Ta2CrIr (P4/mmm) was studied in PBEsol, where its second-order elastic constant C$_{13}$ equals 234.8 GPa, its second-order elastic constant C$_{33}$ equals 381.6 GPa, its second-order elastic constant C$_{44}$ equals 86.08 GPa, its Poisson's ratio (Voigt–Reuss–Hill average) equals 0.384, its polycrystalline longitudinal sound velocity equals 4.600 km s⁻¹ and its polycrystalline shear wave velocity equals 1.998 km s⁻¹.
Within LDA, ordered GaP$_{0.8}$As$_{0.2}$ (I$\bar{4}$m2, #119) is found to have a second-order elastic constant C$_{13}$ of 61.06 GPa, a second-order elastic constant C$_{33}$ of 137.2 GPa, a second-order elastic constant C$_{44}$ of 68.20 GPa, a Poisson's ratio (Voigt–Reuss–Hill average) of 0.241, an empirically estimated Vickers hardness of 8.171 GPa and a polycrystalline longitudinal sound velocity of 5.936 km s⁻¹.
KCu$_{3}$SSe (P3m1, #156) was studied in PBEsol, where its second-order elastic constant C$_{13}$ equals 13.16 GPa, its second-order elastic constant C$_{33}$ equals 18.57 GPa, its second-order elastic constant C$_{44}$ equals 15.04 GPa, its Poisson's ratio (Voigt–Reuss–Hill average) equals 0.250, its polycrystalline longitudinal sound velocity equals 2.969 km s⁻¹ and its polycrystalline shear wave velocity equals 1.714 km s⁻¹.
NbZn (P4/mmm, #123) was studied in PBEsol, where its second-order elastic constant C$_{13}$ equals 127.5 GPa, its second-order elastic constant C$_{33}$ equals 208.0 GPa, its second-order elastic constant C$_{44}$ equals 130.1 GPa, its isotropically averaged Drude plasma energy equals 5.874 eV, its ħω_p,ab equals 6.747 eV and its c-axis Drude plasma frequency equals 3.530 eV.
SrAuZnGa (R3m, #160) was studied in PBEsol, where its second-order elastic constant C$_{13}$ equals 24.81 GPa, its second-order elastic constant C$_{33}$ equals 72.76 GPa, its second-order elastic constant C$_{44}$ equals 15.47 GPa, its Poisson's ratio (Voigt–Reuss–Hill average) equals 0.315, its polycrystalline longitudinal sound velocity equals 3.365 km s⁻¹ and its polycrystalline shear wave velocity equals 1.750 km s⁻¹.
ScIrZn$_{2}$ (I4/mmm, #139) was studied in PBEsol, where its second-order elastic constant C$_{13}$ equals 126.8 GPa, its second-order elastic constant C$_{33}$ equals 167.9 GPa, its second-order elastic constant C$_{44}$ equals 97.61 GPa, its isotropically averaged Drude plasma energy equals 5.424 eV, its ħω_p,ab equals 5.803 eV and its c-axis Drude plasma frequency equals 4.572 eV.
Within HSE06, Li2HfWO6 (R-3) is found to have a second-order elastic constant C$_{13}$ of 106.9 GPa, a second-order elastic constant C$_{33}$ of 262.1 GPa, a second-order elastic constant C$_{44}$ of 113.1 GPa, a Poisson's ratio (Voigt–Reuss–Hill average) of 0.232, a polycrystalline longitudinal sound velocity of 6.150 km s⁻¹ and a polycrystalline shear wave velocity of 3.635 km s⁻¹.
Pb$_{2}$CdSSe$_{2}$ (P$\bar{3}$m1, #164) was studied in PBEsol, where its second-order elastic constant C$_{13}$ equals 48.23 GPa, its second-order elastic constant C$_{33}$ equals 84.87 GPa, its second-order elastic constant C$_{44}$ equals 30.95 GPa, its Poisson's ratio (Voigt–Reuss–Hill average) equals 0.323, its polycrystalline longitudinal sound velocity equals 3.473 km s⁻¹ and its polycrystalline shear wave velocity equals 1.774 km s⁻¹.
Ti$_{2}$ZnSn (I4/mmm, #139) was studied in PBEsol, where its second-order elastic constant C$_{13}$ equals 93.24 GPa, its second-order elastic constant C$_{33}$ equals 182.8 GPa, its second-order elastic constant C$_{44}$ equals 103.0 GPa, its isotropically averaged Drude plasma energy equals 4.024 eV, its ħω_p,ab equals 4.259 eV and its c-axis Drude plasma frequency equals 3.507 eV.
Mn$_{2}$NiAl$_{3}$ (P4/mmm, #123) was studied in PBEsol, where its second-order elastic constant C$_{13}$ equals 125.9 GPa, its second-order elastic constant C$_{33}$ equals 160.9 GPa, its second-order elastic constant C$_{44}$ equals 137.2 GPa, its highest spin magnetic moment among all atomic sites equals 2.162 Bohr magnetons, its Poisson's ratio (Voigt–Reuss–Hill average) equals 0.259 and its polycrystalline longitudinal sound velocity equals 6.900 km s⁻¹.
Within SOGGA, ordered W$_{0.5}$Mo$_{0.5}$Pt (P4/mmm, #123) is found to have a second-order elastic constant C$_{13}$ of 224.3 GPa, a second-order elastic constant C$_{33}$ of 521.7 GPa, a second-order elastic constant C$_{44}$ of 215.6 GPa, a Poisson's ratio (Voigt–Reuss–Hill average) of 0.279, a polycrystalline longitudinal sound velocity of 5.408 km s⁻¹ and a polycrystalline shear wave velocity of 2.996 km s⁻¹.
Within PBEsol, SrSn3O4 (P-62c) is found to have a second-order elastic constant C$_{13}$ of 22.60 GPa, a second-order elastic constant C$_{33}$ of 130.5 GPa, a second-order elastic constant C$_{44}$ of 33.27 GPa, a Poisson's ratio (Voigt–Reuss–Hill average) of 0.290, a polycrystalline longitudinal sound velocity of 3.531 km s⁻¹ and a polycrystalline shear wave velocity of 1.919 km s⁻¹.
Within PBEsol, MnFeAl (P4/nmm, #129) is found to have a second-order elastic constant C$_{13}$ of 147.8 GPa, a second-order elastic constant C$_{33}$ of 254.9 GPa, a second-order elastic constant C$_{44}$ of 158.1 GPa, a highest spin magnetic moment among all atomic sites of 1.746 Bohr magnetons, a Poisson's ratio (Voigt–Reuss–Hill average) of 0.241 and a polycrystalline longitudinal sound velocity of 7.010 km s⁻¹.
Within N12, Sc2O2S (P-3m1) is found to have a second-order elastic constant C$_{13}$ of 99.52 GPa, a second-order elastic constant C$_{33}$ of 246.8 GPa, a second-order elastic constant C$_{44}$ of 92.55 GPa, a Poisson's ratio (Voigt–Reuss–Hill average) of 0.281, a polycrystalline longitudinal sound velocity of 8.050 km s⁻¹ and a polycrystalline shear wave velocity of 4.444 km s⁻¹.
KLi$_{2}$SbS$_{4}$ (I$\bar{4}$2m, #121) was studied in PBEsol, where its second-order elastic constant C$_{13}$ equals 17.97 GPa, its second-order elastic constant C$_{33}$ equals 28.44 GPa, its second-order elastic constant C$_{44}$ equals 14.76 GPa, its Poisson's ratio (Voigt–Reuss–Hill average) equals 0.275, its polycrystalline longitudinal sound velocity equals 4.128 km s⁻¹ and its polycrystalline shear wave velocity equals 2.301 km s⁻¹.
RbNaCdSnCl$_{6}$ (R3, #146) was studied in PBEsol, where its second-order elastic constant C$_{13}$ equals 20.45 GPa, its second-order elastic constant C$_{33}$ equals 31.78 GPa, its second-order elastic constant C$_{44}$ equals 8.89 GPa, its Poisson's ratio (Voigt–Reuss–Hill average) equals 0.356, its polycrystalline longitudinal sound velocity equals 3.407 km s⁻¹ and its polycrystalline shear wave velocity equals 1.609 km s⁻¹.